DFT results

## MnFe3B4 [C2/c]
HSE06 results
remark: doubtful: it includes the strain energy of another functional's geometry
E$_f$: -0.13 eV/atom

## YZnSn [P63/mmc]
r2SCAN+SOC results
E$_f$: -0.70 eV/atom

## Al$_6$Rh$_2$IrCo$_2$Ru [Fmm2]
r2SCAN results
E$_f$: -0.89 eV/atom

## Sc2FeGe4Sn2 [I4/mmm]
r2SCAN results
E$_f$: -0.17 eV/atom

## Ti2CoPt2CuAl2 [P-4m2]
PET-OMat-S (machine-learned potential) results
remark: not the ground state
E$_f$: -0.73 eV/atom

## Al$_5$Ga$_3$N$_7$As [P3m1]
LAK results
remark: doubtful: it includes the strain energy of another functional's geometry
E$_f$: -0.98 eV/atom

## RuCoBr$_6$ [C2/m]
r2SCAN+rVV10 results
E$_f$: -0.62 eV/atom

## BiSr$_2$I [R$\bar{3}$m]
PBEsol results
E$_f$: -1.33 eV/atom

## InSn [P-6m2]
RPA@r2SCAN results
E$_f$: 0.08 eV/atom

## AlGa$_3$N$_3$P [Ima2]
AM05 results
remark: doubtful: it includes the strain energy of another functional's geometry
E$_f$: -0.53 eV/atom

## TiHf$_4$BN$_4$ [I4/m]
LDA results
remark: doubtful: it includes the strain energy of another functional's geometry
E$_f$: -1.84 eV/atom

## Al$_4$NP$_2$Sb [P3m1]
PET-OMat-S (machine-learned potential) results
E$_f$: -0.38 eV/atom

## Bi$_4$ScSe$_7$ [P$\bar{3}$m1]
vdW-DF3-opt1 results
remark: doubtful: it includes the strain energy of another functional's geometry
E$_f$: -0.58 eV/atom

## Ta$_3$ZrMg$_5$ [C2/m], C2/m chemical order, 50% hetero-pairs
PBEsol results
E$_f$: 0.15 eV/atom

## PtHfSe$_4$ [P1]
rev-vdW-DF2 results
E$_f$: -0.80 eV/atom

## SnSi$_2$ [P6/mmm]
PET-MAD-S 1.6 (machine-learned potential) results
remark: doubtful: it relaxed to a cell whose proportions differ from the given one's by over 8%
E$_f$: 0.61 eV/atom

## InSbSe$_4$ [P$\bar{1}$]
PBEsol results
E$_f$: -0.24 eV/atom

## As$_2$S$_2$Se [Pnnm]
PBEsol results
E$_f$: -0.06 eV/atom

## InAl$_2$Fe$_9$ [P$\bar{3}$m1]
MACE-MPA-0 (machine-learned potential) results
E$_f$: -0.03 eV/atom

## CuK$_5$O$_2$Te [P4/mmm]
MACE-MPA-0 (machine-learned potential) results
E$_f$: -1.15 eV/atom

## ScTiP2 [R-3m]
N12 results
E$_f$: -1.33 eV/atom

## BAl$_4$P$_4$As [I$\bar{4}$]
r2SCAN results
E$_f$: -0.56 eV/atom

## Ga$_3$In$_3$S$_2$Te$_4$ [Cm]
r2SCAN+D3(BJ) results
E$_f$: -0.48 eV/atom

## Hf4MgN2Se [P-6m2]
MS0 results
E$_f$: -1.11 eV/atom

## SnAsSe [Pnna]
r2SCAN+rVV10 results
E$_f$: -0.24 eV/atom

## Hg$_8$Ge [I4/mmm]
HSE06 results
E$_f$: 0.13 eV/atom

## TlNiSe [C2/m]
OFR2 results
remark: doubtful: it includes the strain energy of another functional's geometry
E$_f$: -0.24 eV/atom

## Ti$_6$Ge$_2$Si [P$\bar{6}$2m]
AM05 results
remark: doubtful: it includes the strain energy of another functional's geometry
E$_f$: -0.72 eV/atom

## CuCoRhTi [F$\bar{4}$3m]
MACE-MPA-0 (machine-learned potential) results
E$_f$: -0.32 eV/atom

## GaInSc$_5$N$_7$ [R3m]
r2SCAN results
E$_f$: -1.58 eV/atom

## Sn$_2$TiWS$_8$ [C2/m]
r2SCAN results
E$_f$: -0.71 eV/atom

## SnGe$_3$S$_2$Te$_2$ [R$\bar{3}$m]
MACE-MPA-0 (machine-learned potential) results
E$_f$: -0.18 eV/atom